Calculated properties

[r²SCAN] 10H-SiC (P3m1), (11-21) surface (remark: may be polar): surface energy = 3.30 J/m² [measured: SiC (hexagonal, P63mc): mean surface energy = 3 J/m²]